Calculated properties

a bilayer van der Waals heterostructure of CdCl2 on ZrSe2 with parallel AbC AbC stacking (bottom-up stacking notation, uppercase anions, strained into a commensurate 1×1 cell) was studied in r2SCAN+rVV10 (remark: not checked against measurements), where its vacuum-aligned VBM at Γ (upper-side vacuum) equals -5.954 eV, its contribution of layer 1 from the bottom to the valence band maximum equals 100 %, its contribution of layer 2 from the bottom to the valence band maximum equals 0.00 %, its M-valley conduction band edge E_c relative to the vacuum level on the upper side equals -5.097 eV, its CBM weight on layer 1 from the bottom equals 100 % and its CBM weight on layer 2 from the bottom equals 0.00 %.
Within r2SCAN+rVV10, a bilayer of H-MoSeTe (Se-Mo-Te from the bottom) in AbA BcB stacking (bottom-up stacking notation, uppercase anions) (remark: not checked against measurements) is found to have a vacuum-aligned VBM at Γ (upper-side vacuum) of -4.369 eV, a contribution of layer 1 from the bottom to the valence band maximum of 80 %, a contribution of layer 2 from the bottom to the valence band maximum of 20 %, a conduction band edge at K with respect to the vacuum level above the slab of -3.578 eV, a CBM weight on layer 1 from the bottom of 0.00 % and a CBM weight on layer 2 from the bottom of 100 %.
Within optB86b-vdW, CdCl2 on SnSe2 (antiparallel heterobilayer, AbC AcB stacking) (bottom-up stacking notation, uppercase anions, strained into a commensurate 1×1 cell) (remark: not checked against measurements) is found to have a VBM relative to the vacuum level above of -6.029 eV and a vacuum-aligned CBM (top-side vacuum reference) of -5.302 eV.
a bilayer van der Waals heterostructure of MgCl2 on PtS2 with parallel AbC AbC stacking (bottom-up stacking notation, uppercase anions, strained into a commensurate 1×1 cell) was studied in r2SCAN+rVV10 (remark: not checked against measurements), where its VBM relative to the vacuum level above (at 0.25 of the way from Γ to K) equals -6.463 eV, its contribution of layer 1 from the bottom to the valence band maximum equals 98 %, its contribution of layer 2 from the bottom to the valence band maximum equals 2 %, its conduction band minimum (CBM) relative to the top-side vacuum level, at 0.46 of the way from Γ to M equals -4.473 eV, its CBM weight on layer 1 from the bottom equals 99 % and its CBM weight on layer 2 from the bottom equals 1 %.
a Janus monolayer of SnS-type SnGeSe2 with the GeSe half above and the SnSe half below (relaxed from a polar initial structure) was studied in DFT-LDA (remark: not checked against measurements), where its VBM relative to the vacuum level above equals -4.689 eV and its vacuum-aligned CBM (top-side vacuum reference) equals -3.923 eV.
a bilayer of ZrSSe (Se-Zr-S from the bottom) on ZrSSe (S-Zr-Se from the bottom) in AbC AbC stacking (bottom-up stacking notation, uppercase anions) was studied in HSE06 on r2SCAN+rVV10 geometries (remark: not checked against measurements), where its vacuum-aligned VBM at Γ (upper-side vacuum) equals -6.407 eV, its contribution of layer 1 from the bottom to the valence band maximum equals 50 %, its contribution of layer 2 from the bottom to the valence band maximum equals 50 %, its M-valley conduction band edge E_c relative to the vacuum level on the upper side equals -5.000 eV, its CBM weight on layer 1 from the bottom equals 50 % and its CBM weight on layer 2 from the bottom equals 50 %.
antiparallel (AP) GaSe-type InS bilayer, stacked AbbA BaaB from bottom to top (bottom-up stacking notation, uppercase anions) was studied in DFT-LDA (remark: not checked against measurements), where its VBM relative to the vacuum level above equals -6.269 eV and its vacuum-aligned CBM (top-side vacuum reference) equals -4.825 eV.
a MoS2 multilayer of 6 layers stacked AbA CaC AbA BcB CaC AbA (bottom-up stacking notation, uppercase anions) was studied in optB86b-vdW (remark: not checked against measurements), where its VBM relative to the vacuum level above equals -5.590 eV and its vacuum-aligned CBM (top-side vacuum reference) equals -4.700 eV.
Within HSE06 on r2SCAN+rVV10 geometries, a parallel bilayer of H-WTe2 on SnS2 in AbC AbA stacking (bottom-up stacking notation, uppercase anions, strained into a commensurate 1×1 cell) (remark: not checked against measurements) is found to have a VB edge position at K relative to E_vac on the upper side of -5.055 eV, a contribution of layer 1 from the bottom to the valence band maximum of 0.00 %, a contribution of layer 2 from the bottom to the valence band maximum of 100 %, a M-valley conduction band edge E_c relative to the vacuum level on the upper side of -4.768 eV, a CBM weight on layer 1 from the bottom of 95 % and a CBM weight on layer 2 from the bottom of 5 %.
a parallel bilayer of boron phosphide in Ab Bc stacking (bottom-up stacking notation, uppercase anions) was studied in rev-vdW-DF2 with spin-orbit coupling (remark: not checked against measurements), where its VBM relative to the vacuum level above (at 0.97 of the way from Γ to K) equals -5.209 eV, its contribution of layer 1 from the bottom to the valence band maximum equals 92 %, its contribution of layer 2 from the bottom to the valence band maximum equals 8 %, its conduction band edge at K with respect to the vacuum level above the slab equals -4.429 eV, its CBM weight on layer 1 from the bottom equals 1 % and its CBM weight on layer 2 from the bottom equals 99 %.
Within DFT-LDA, a bilayer of boron phosphide on WSSe (Se-W-S from the bottom) in AbA Bc stacking (sites lettered from the bottom, anions in capitals, strained to a common lattice) (remark: not checked against measurements) is found to have a VBM relative to the vacuum level above of -5.367 eV and a vacuum-aligned CBM (top-side vacuum reference) of -4.632 eV.
a Janus monolayer of SnS-type PbSnSe2 with the SnSe half above and the PbSe half below (relaxed from a polar initial structure) was studied in r²SCAN (remark: not checked against measurements), where its VBM relative to the vacuum level above equals -4.812 eV and its vacuum-aligned CBM (top-side vacuum reference) equals -3.384 eV.
a bilayer heterojunction with a ZrSe2 top layer and a polar CuBiP2Se6 bottom layer (√3×√3 supercell stacked on 1×1 with a 30° rotation, lattice mismatch taken up by the polar layer, whose dipole points towards the ZrSe2 on its side with Cu) was studied in HSE06 on r2SCAN+rVV10 geometries (remark: not checked against measurements), where its valence band maximum relative to the vacuum above (at 0.50 of the way from Γ to M in the supercell's folded zone) equals -6.100 eV, its contribution of layer 1 from the bottom to the valence band maximum equals 97 %, its contribution of layer 2 from the bottom to the valence band maximum equals 3 %, its conduction band minimum relative to the vacuum above, at M in the supercell's folded zone equals -5.010 eV, its CBM weight on layer 1 from the bottom equals 1 % and its CBM weight on layer 2 from the bottom equals 99 %.
an antiparallel bilayer of CdI2-type ZnCl2 on HfS2 with AbC BaC stacking (bottom-up stacking notation, uppercase anions, strained into a commensurate 1×1 cell) was studied in rev-vdW-DF2 with spin-orbit coupling (remark: not checked against measurements), where its vacuum-aligned VBM at Γ (upper-side vacuum) equals -6.335 eV, its contribution of layer 1 from the bottom to the valence band maximum equals 100 %, its contribution of layer 2 from the bottom to the valence band maximum equals 0.00 %, its M-valley conduction band edge E_c relative to the vacuum level on the upper side equals -5.329 eV, its CBM weight on layer 1 from the bottom equals 100 % and its CBM weight on layer 2 from the bottom equals 0.00 %.
Within r2SCAN+rVV10, PtSSe (S-Pt-Se from the top) on SnS2 in the AbC BcA stacking (bottom-up stacking notation, uppercase anions, strained into a commensurate 1×1 cell) (remark: not checked against measurements) is found to have a VBM relative to the vacuum level above (at 0.41 of the way from Γ to K) of -6.652 eV, a contribution of layer 1 from the bottom to the valence band maximum of 2 %, a contribution of layer 2 from the bottom to the valence band maximum of 98 %, a M-valley conduction band edge E_c relative to the vacuum level on the upper side of -5.869 eV, a CBM weight on layer 1 from the bottom of 98 % and a CBM weight on layer 2 from the bottom of 2 %.
parallel CdI2-type ZnBr2-on-SnS2 bilayer in AbC AbC registry (bottom-up stacking notation, uppercase anions, strained into a commensurate 1×1 cell) was studied in optB86b-vdW (remark: not checked against measurements), where its VBM relative to the vacuum level above equals -6.820 eV and its vacuum-aligned CBM (top-side vacuum reference) equals -5.282 eV.
an AbbA BcA HfSSe/GaSe bilayer, HfSSe on top with its Se plane facing GaSe, then Hf, then S (bottom-up stacking notation, uppercase anions, strained into a commensurate 1×1 cell) was studied in r2SCAN+rVV10 (remark: not checked against measurements), where its VBM relative to the vacuum level above (at 0.17 of the way from Γ to K) equals -5.954 eV, its contribution of layer 1 from the bottom to the valence band maximum equals 85 %, its contribution of layer 2 from the bottom to the valence band maximum equals 15 %, its M-valley conduction band edge E_c relative to the vacuum level on the upper side equals -4.937 eV, its CBM weight on layer 1 from the bottom equals 0.00 % and its CBM weight on layer 2 from the bottom equals 100 %.
Within r2SCAN+rVV10, a 5-layer stack of H-MoTe2 in AbA BcB AbA CaC AbA stacking (bottom-up stacking notation, uppercase anions) (remark: not checked against measurements) is found to have a vacuum-aligned VBM at Γ (upper-side vacuum) of -4.973 eV, a contribution of layer 1 from the bottom to the valence band maximum of 12 %, a contribution of layer 2 from the bottom to the valence band maximum of 48 %, a contribution of layer 3 from the bottom to the valence band maximum of 33 %, a contribution of layer 4 from the bottom to the valence band maximum of 7 % and a contribution of layer 5 from the bottom to the valence band maximum of 1 %.
a parallel bilayer of H-WTe2 on ZrS2 in AbC BcB stacking (bottom-up stacking notation, uppercase anions, strained into a commensurate 1×1 cell) was studied in HSE06 on r2SCAN+rVV10 geometries (remark: not checked against measurements; rough, as the gap is nearly or fully closed), where its VB edge position at K relative to E_vac on the upper side equals -5.070 eV, its contribution of layer 1 from the bottom to the valence band maximum equals 0.00 %, its contribution of layer 2 from the bottom to the valence band maximum equals 100 %, its M-valley conduction band edge E_c relative to the vacuum level on the upper side equals -5.056 eV, its CBM weight on layer 1 from the bottom equals 98 % and its CBM weight on layer 2 from the bottom equals 2 %.
a bilayer of GaSe-type In2SSe (S-In-In-Se from the bottom) in AbbA BccB stacking (bottom-up stacking notation, uppercase anions) was studied in rev-vdW-DF2 with spin-orbit coupling (remark: not checked against measurements), where its VBM relative to the vacuum level above (at 0.19 of the way from Γ to K) equals -5.828 eV, its contribution of layer 1 from the bottom to the valence band maximum equals 61 %, its contribution of layer 2 from the bottom to the valence band maximum equals 39 %, its zone-center conduction-band minimum (CBM) measured from the upper-surface vacuum level equals -4.780 eV, its CBM weight on layer 1 from the bottom equals 34 % and its CBM weight on layer 2 from the bottom equals 66 %.
a parallel bilayer of Bi2SeTe2 in AbCaB CaBcA stacking (bottom-up stacking notation, uppercase anions) was studied in optB86b-vdW (remark: not checked against measurements), where its VBM relative to the vacuum level above equals -5.258 eV and its vacuum-aligned CBM (top-side vacuum reference) equals -4.704 eV.
a bilayer of GaSe-type Ga2SeTe (Te-Ga-Ga-Se from the bottom) on SnSe2 in AbC BaaB stacking (bottom-up stacking notation, uppercase anions, strained into a commensurate 1×1 cell) was studied in optB86b-vdW (remark: not checked against measurements; rough, as the gap is nearly or fully closed), where its VBM relative to the vacuum level above equals -5.381 eV and its vacuum-aligned CBM (top-side vacuum reference) equals -5.454 eV.
Within optB86b-vdW, a van der Waals bilayer of MoSSe in AbA BcB registry with the S sides of its two S-Mo-Se layers facing each other (+4% in-plane biaxial strain, sites labeled bottom to top, uppercase for anions and lowercase for cations) (remark: not checked against measurements) is found to have a VBM relative to the vacuum level above of -4.714 eV and a vacuum-aligned CBM (top-side vacuum reference) of -4.464 eV.
6-layer WS2 in AbA BcB CaC BcB CaC BcB stacking (bottom-up stacking notation, uppercase anions) was studied in rev-vdW-DF2 (remark: not checked against measurements), where its VBM relative to the vacuum level above equals -5.314 eV and its vacuum-aligned CBM (top-side vacuum reference) equals -4.261 eV.
a bilayer of BiTeBr (Te-Bi-Br from the bottom) in AbC BcA stacking (bottom-up stacking notation, uppercase anions) was studied in HSE06 on r2SCAN+rVV10 geometries (remark: not checked against measurements), where its VBM relative to the vacuum level above (at 0.24 of the way from Γ to K) equals -7.008 eV, its contribution of layer 1 from the bottom to the valence band maximum equals 4 %, its contribution of layer 2 from the bottom to the valence band maximum equals 96 %, its zone-center conduction-band minimum (CBM) measured from the upper-surface vacuum level equals -5.550 eV, its CBM weight on layer 1 from the bottom equals 94 % and its CBM weight on layer 2 from the bottom equals 6 %.
Within rev-vdW-DF2, a PtSSe (Se-Pt-S from the bottom) on GaS bilayer in AbbA BaC stacking (bottom-up stacking notation, uppercase anions, strained into a commensurate 1×1 cell) (remark: not checked against measurements) is found to have a VBM relative to the vacuum level above of -6.541 eV and a vacuum-aligned CBM (top-side vacuum reference) of -5.036 eV.
Within DFT-LDA, a Janus monolayer of SnS-type SnSiTe2 with the SiTe half above and the SnTe half below (relaxed from a polar initial structure) (remark: not checked against measurements; another form is lower than the polar one) is found to have a VBM relative to the vacuum level above of -4.326 eV and a vacuum-aligned CBM (top-side vacuum reference) of -3.831 eV.
AbC AcB-stacked antiparallel bilayer CdBr2 (bottom-up stacking notation, uppercase anions) was studied in rev-vdW-DF2 (remark: not checked against measurements), where its VBM relative to the vacuum level above equals -7.314 eV and its vacuum-aligned CBM (top-side vacuum reference) equals -4.406 eV.
parallel bilayer GaSe with AbbA BccB stacking (1 GPa pressure applied perpendicular to the layers, first letter is the lowest site, anion sites in capitals) was studied in DFT-LDA (remark: not checked against measurements), where its VBM relative to the vacuum level above equals -5.541 eV and its vacuum-aligned CBM (top-side vacuum reference) equals -4.049 eV.
Within rev-vdW-DF2 with spin-orbit coupling, a bilayer of GaSe-type GaInSe2 (Se-In-Ga-Se from the bottom) on ZrSe2 in AbC BccB stacking (bottom-up stacking notation, uppercase anions, strained into a commensurate 1×1 cell) (remark: not checked against measurements) is found to have a vacuum-aligned VBM at Γ (upper-side vacuum) of -5.484 eV, a contribution of layer 1 from the bottom to the valence band maximum of 93 %, a contribution of layer 2 from the bottom to the valence band maximum of 7 %, a M-valley conduction band edge E_c relative to the vacuum level on the upper side of -5.049 eV, a CBM weight on layer 1 from the bottom of 98 % and a CBM weight on layer 2 from the bottom of 2 %.
a bilayer van der Waals heterostructure of CdCl2 on HfSe2 with parallel AbC AbC stacking (bottom-up stacking notation, uppercase anions, strained into a commensurate 1×1 cell) was studied in rev-vdW-DF2 (remark: not checked against measurements), where its VBM relative to the vacuum level above equals -5.696 eV and its vacuum-aligned CBM (top-side vacuum reference) equals -5.096 eV.
a WS2/α-In2Se3 heterostructure (monolayer on polar monolayer) (√7×√7 on 2×2 cells, rotated by 19°, the polar layer strained to fit, the polar layer's dipole away from WS2, which lies on its sixfold side) was studied in rev-vdW-DF2 (remark: not checked against measurements), where its VBM relative to the vacuum level above equals -5.938 eV and its vacuum-aligned CBM (top-side vacuum reference) equals -5.671 eV.